Calculations on C2 Ta1 Zr1 (I4₁/amd, No. 141) with r2SCAN yield a volume of 12.0 Å³/atom.